First-principles data

rVV10 predicts that GeBiSe3 in R-3 has a K$_{0}$ of 31 GPa.
PBEsol predicts that Cu2ZnGeTe4 in I-42m (+0.75% uniaxial strain along [100]) has a strain energy of 0.210 meV per atom and a uniaxial stress (+ tensile, − compressive) of 0.341 GPa.
HSEsol predicts that TiAu$_{5}$ in No. 65 (under an applied pressure of 15 GPa) has a magnetic moment of 0.18 μB/atom.
r²SCAN gives BaMg$_{2}$In$_{2}$ in No. 139 (fixed BaMg$_{2}$Au$_{2}$ cell) an average nearest-neighbor distance of 2.960 Å and a ⟨d$_{NN}$⟩ (In site, 5-fold coordination) of 2.836 Å.
rMS-RPBEl predicts that Cu₂HgSnTe₄ in I4̄2m has a computed band-gap energy of 0.00 eV.
HSE06 gives Zn4SSe2Te in I-42m (-2% uniaxial strain along [001]) a computed band-gap energy of 2.30 eV.
PBEsol gives MgYCuGa in F-43m an average volume per atom of 18.6 A^3/atom.
r²SCAN gives Li$_{2}$Ba$_{2}$ZrS$_{5}$ in No. 12 an average volume per atom of 23.5 A^3/atom.
SOGGA gives InHgBi$_{2}$Sb$_{2}$ in No. 6 a computed band-gap energy of 0.00 eV.
r2SCAN+D3(BJ) predicts that Bi3SbSe2Te4 in R3m (+0.75% uniaxial strain along [1-100]) (remark: without LO-TO splitting) has a highest phonon wavenumber at q = 0 (without LO–TO splitting) of 174 cm⁻¹.
PET-MAD-S 1.6 (machine-learned potential) gives ordered Be$_{2}$Zr$_{0.5}$Ti$_{0.5}$ in No. 71 ((001) in-plane biaxial strain of +0.5%) a minimum optical phonon frequency ω$_{min}$ at the Γ point (imaginary modes negative) of -46.17 cm⁻¹.
PBEsol gives zinc silicon nitride in No. 160 a m$_{e}$* of 0.23 m_e.
PET-OMAD-S (machine-learned potential) predicts that Mg$_{6}$Ga$_{3}$Si$_{2}$Ge in No. 5 (remark: without LO-TO splitting) has a highest phonon wavenumber at q = 0 (without LO–TO splitting) of 318 cm⁻¹.
HSE06 gives WRuCoPt in No. 47 a magnetic moment of 0.44 μB/atom.
r²SCAN predicts that CsScS$_{2}$ in No. 166 has an average volume per atom of 26.0 A^3/atom.
rev-vdW-DF2 predicts that AlTe in Fmm2 has a computed band-gap energy of 0.88 eV.